Computed values

We ran scalar-relativistic r2SCAN on a pair of neutral He and Cs atoms in vacuum (lowest electronic state found) and found that its E(HOMO) at a distance of 0.1 Å is -3.01 eV, its E(HOMO) at a distance of 0.125 Å is -2.88 eV, its E(HOMO) at a distance of 0.15 Å is -2.19 eV, its E(HOMO) at a distance of 0.2 Å is -2.40 eV, its E(HOMO) at a distance of 0.25 Å is -2.39 eV and its E(HOMO) at a distance of 0.3 Å is -2.41 eV. We ran r2SCAN+rVV10 on Mo(C6H6)2 on clean Cu2O(111) (coverage 0.81 per nm², intact) (remark: at best metastable, as a reacted form is lower in r2SCAN+rVV10) and found that its adsorbate charge state from Bader charge analysis (net charge, electron gain negative) is 0.08 e and its E_vac(after adsorption) − E_vac(before adsorption) is -1.11 eV. We ran r2SCAN on an O atom (bonded to 3 In and 1 Ga; to 2 In and 1 Ga without the defect; 3.35 Å from the defect) at interstitial H (charge -1; as a hydroxyl; nearest metals Zn at 2.3 Å, Ga at 2.5 Å, Zn at 2.8 Å, Ga at 2.9 Å and Ga at 3.2 Å) in amorphous InGaZnO4 (remark: such values missed their lab check; a learned potential made the glass; it may ionize in a larger cell; metals trap two of the electrons, and in HSE06 such forms are almost never as stable as charge +1; includes a lasting rearrangement of the glass) and found that its ¹⁷O C_Q is 4.28 MHz and its quadrupole asymmetry parameter η is 0.22. We ran ωB97M-V//ωB97X-D3(BJ) on the gas-phase dissociative ionization e⁻ + SnMe(NMe2) → SnMe + NMe2⁺ + 2 e⁻ (remark: not checked against measurements; a ground state's spin is unsure; the ion is taken intact, though it has a lower isomer) and found that its 0 K thermochemical threshold energy is 11.49 eV. When one impact of a neutral 25 eV Ar atom on fluorinated monoclinic HfO2(-111), with 18.3 F per nm² (incident along the normal, aimed at a point 0.1 Å from the middle of the widest gap between the top atoms, on a line that passes 1.73 Å from F 1.0 Å above the top and 1.85 Å from F 0.3 Å above the top, slab at 0 K) is calculated with RPBE on r2SCAN geometries (remark: not checked against measurements; one trajectory, not a mean; too near zero to tell its sign), the E_final − E_initial (relaxed slab + outgoing species at rest vs. untouched slab + free projectile) is -0.12 eV. We ran r2SCAN-D4//ωB97X-D3(BJ) on the gas-phase dissociative ionization e⁻ + Ge(vinyl)2 → Ge(vinyl)⁺ + C2H3 + 2 e⁻ (remark: not checked against measurements) and found that its 0 K thermochemical threshold energy is 9.96 eV. When Al(Me-amd)(CH3)2* → Al(Me-amd)(CH3)* + CH3* on the Al/Co-terminated CoAl(110) surface (Me-amd: N,N'-dimethylacetamidinate) is calculated with r2SCAN+rVV10//rev-vdW-DF2 (remark: this method puts whole depositions too far uphill; a bond is so stretched that an adsorbate may be little more than its pieces; the slab's lower magnetic state isn't used), the energy change of the surface reaction, each species adsorbed on its own is -0.36 eV. We ran rev-vdW-DF2 on MoAl4 (Cm) and found that its mean atomic volume is 16.1 Å3/atom. When wurtzite AlN with Mg on 8.33% of the cation sites and Zr on 8.33% of the cation sites ((0001) film at -3% biaxial strain, one quasi-random Al40Mg4Zr4N48 cell) is calculated with r2SCAN+rVV10, the effective CN of N is 3.9 and the mean interatomic distance from N to its bonded neighbors is 1.888 angstrom. We ran a collision-limit estimate on CCSD(T)//PBE0-D3(BJ) on the gas-phase reaction GaMe2(CF3) → GaMe2 + CF3 (remark: not checked against measurements) and found that its log10(k∞,max/s⁻¹) at 200 °C is -17.9, its log10(k∞,max/s⁻¹) at 300 °C is -11.6 and its log10(k∞,max/s⁻¹) at 400 °C is -7.3. When solid Al(C17H30N3)(Me)2 (C17H30N3 has SMILES C1CCC(N=C([N-]C2CCCCC2)N2CCCC2)CC1) (molecular crystal, space group Pbcn, 4 formula units per primitive cell) is calculated with rev-vdW-DF2, the ρ_calc is 1.160 g/cm^3, the shortest unit-cell edge is 10.015 angstrom, the lattice constant along the cell axis of intermediate length is 10.422 angstrom and the longest lattice parameter is 18.301 angstrom. We ran LC-ωPBE-D3(BJ)/SMD//B3LYP-D4 on HCl-mediated Al–Sb bond scission in the AlSb model cluster Al(OH)2(H2O)-SbH2 in water (3 further explicit waters, etchant at 1 mol/L, its parts already together, a path on which the metal first binds the new group) (remark: this method missed its lab check; the change with temperature is unreliable; the metal has fewer neighbors than in many solids, so may react far more easily than its film; the metal may hold too few waters; ωB97M-V's barriers on metals are below measured ones) and found that its per-bond log10 TST rate (rate in s⁻¹) for 1 M preassociated etchant at T = 80 °C is 6.4. We ran RPBE//rev-vdW-DF2 on Magnéli phase V5O9 (P-1) (remark: not checked against measurements; open d shells are described poorly without a U) and found that its harmonic-phonon reaction enthalpy for formation from solid V and O2 gas (298 K, 1 bar) is -2.164 eV/atom. When an In atom (bonded to 6 O; 3.88 Å from the defect) at interstitial H (charge -1; as a hydroxyl; nearest metals Zn at 2.3 Å, Zn at 2.5 Å, Zn at 2.6 Å, In at 2.9 Å and Zn at 2.9 Å) in amorphous In-Ga-Zn oxide (In:Ga:Zn = 1:1:2) is calculated with LAK on r2SCAN geometries (remark: such values missed their lab check, which had only other elements; a learned potential made the glass; it may ionize in a larger cell; metals trap two of the electrons, and in HSE06 such forms are almost never as stable as charge +1; includes a lasting rearrangement of the glass), the quadrupole coupling constant C_Q of ¹¹⁵In is -175 MHz. We ran ωB97M-V/C-PCM//B3LYP-D4 on OH⁻-induced rupture of the Si–C bond of Si(CH2SiH3)2F-CH2SiH3 (a molecular model of SiC or SiCO) in aqueous media (3 further explicit waters, etchant at 1 mol/L, associative path) (remark: this method missed its lab check) and found that its Gibbs energy of activation at 25 °C taken as the largest increase from the reactants or any preceding minimum is 94.7 kJ mol⁻¹ and its per-bond log10 TST rate (rate in s⁻¹) for 1 M etchant at T = 25 °C is -3.8. When a freestanding (112)-oriented tetragonal ZrO2 (P42/nmc) thin film with a thickness of 8 cation layers (indexed on a 3.6 × 3.6 × 5.2 Å cell, at -1.5% biaxial strain, bare) is calculated with r2SCAN+rVV10 (remark: not checked against measurements), the σ_11 for bulk material strained to match the film (axis 1 along the 5.01 Å in-plane cell edge, tension positive) is -7.36 GPa, the in-plane normal stress of the equally strained bulk transverse to the 5.01 Å lattice vector (positive in tension) is -2.57 GPa, the abs(σ_xy) of the bulk at equal strain (x ∥ 5.01 Å cell edge, xy = film plane) is 0.04 GPa, the surface stress component parallel to the 5.01 Å lattice vector (positive = tensile) is -1.51 N/m, the surface stress component perpendicular to the 5.01 Å axis (positive in tension) is 7.39 N/m and the magnitude of the surface shear stress along the 5.01 Å cell edge is 0.04 N/m. When Si_Ga-H complex near the a-Al2O3/a-InGa3Zn2O8 interface (2.0 Å into the amorphous InGa3Zn2O8 from interface 1) is calculated with r2SCAN (remark: one site in one model; shallow levels aren't counted; the passivant doesn't stay bonded at the defect; its depth differs with its charge), the thermodynamically stable charge state for all Fermi levels in the gap of amorphous InGa3Zn2O8 is 2 e. When the gas-phase dissociative ionization e⁻ + SiH3(iPr-amd) → SiH3⁺ + iPr-amd + 2 e⁻ (iPr-amd: N,N'-diisopropylacetamidinato) is calculated with ωB97M-V//ωB97X-D3(BJ) (remark: not checked against measurements), the 0 K thermochemical threshold energy is 11.90 eV. When SrPdIn (Pnma) (r2SCAN structure, axes b < a < c) is calculated with r2SCAN+SOC + Boltzmann transport with a constant mean free path (remark: the same calculation in r2SCAN missed its lab check; so anisotropic that a polycrystal's value can lie far from the mean), the ordinary Hall effect (OHE) coefficient in a weak a-axis magnetic field at 295 K (negative for electrons) is 3.20 ×10⁻¹⁰ m³/C, the initial slope dρ_H/dB of the ordinary Hall resistivity for B ∥ b at 295 K (negative if electron-like) is -4.43 ×10⁻¹⁰ m³/C, the low-field ordinary Hall coefficient R_H at 295 K for B ∥ c is 3.12 ×10⁻¹⁰ m³/C and the directionally averaged low-field Hall coefficient R_0 at T = 295 K is 0.630 ×10⁻¹⁰ m³/C. We ran optB88-vdW on rev-vdW-DF2 geometries on an ordered monolayer of the thiol C4H10S (R-SH → RS* + ½ H2, R = butyl) on pristine Ni(111) (3.85 molecules per nm², 1 per cell) (remark: not checked against measurements; noisy by about 0.05 eV) and found that its bare-substrate work function is 5.39 eV. When gaseous POBr (name: bromooxophosphorus) is calculated with CCSD(T)//ωB97X-D3(BJ) (remark: not checked against measurements), the vertical IP is 10.83 eV, the adiabatic ionisation energy is 10.67 eV, the vertical electron affinity (VEA) is 1.15 eV, the AEA is 1.50 eV and the E(neutral) − E(anion) at the anion's equilibrium geometry is 1.74 eV. When C on Al's site in α-Al2O3 (R-3c) (charge 0, spin 1/2, about C3 symmetry, nucleus: Al with 6 O at 1.83 to 2.12 Å, 3.17 Å from the atom with the most spin, mean of 3 alike) is calculated with PBEsol on HSE06 geometries, the ²⁷Al nuclear quadrupole coupling constant (NQCC) is 4.76 MHz and the net unpaired spin inside the atomic Voronoi polyhedron is 0.008 electrons. When cyclo-C(CHCH)CH(O)CHCHCHCH adsorbed on Ru(10-15) is calculated with r2SCAN+rVV10//rev-vdW-DF2 (remark: the same calculation in rev-vdW-DF2 missed its lab check), the formation energy taking CH4(g), H2O(g) and H2(g) as reference states is 7.12 eV. When the gas-phase reaction Zn(OtBu)2 + H2S → Zn(OtBu)(SH) + tBuOH is calculated with PBE0-D3(BJ) (remark: not checked against measurements; the reactants first form a complex; the barrier from the reactants' complex may be much higher), the single-step enthalpy of the transition state relative to separated reactants at 298 K is -28.5 kJ mol⁻¹ and the entropy of the transition state relative to the separated reactants at 298 K and 1 bar, single step is -159 J/(mol K).